First-principles data

Calculations on a surface Mg atom (bonded to 5 O, and to Cl of the adsorbate; level with the adsorbate-free surface's top heavy atom) beside the adsorbed product of the step Si2Cl6 → SiCl3* + SiCl3* (SiCl3 = trichlorosilyl) on clean MgO(100) slab (θ = 0.71 nm⁻²) with PBEsol ΔSCF on r2SCAN+rVV10 geometries (remark: its lab check passed, but had no case like this; the product may have lower forms) yield a Mg 2p3/2 binding energy shift relative to the substrate peak of 0.88 eV.